DFT results

NiPt3S4 in #69 was studied in PBEsol, where its excess enthalpy over a mechanical mixture of P42/mmc PtS and P42/mmc NiS equals 10.87 meV atom⁻¹.